1. NaGaSi$_{2}$O$_{6}$ clinopyroxene, Sb$_{\mathrm{Si}}$ defect, 12.5% Sb doping: DFT-PBE a-axis length 10.20 Å, length of lattice vector b 8.955 Å, c lattice constant 5.457 Å, average distance from the dopant site to its 4 nearest neighbors 2.024 Å, volume change per atom 6.883 %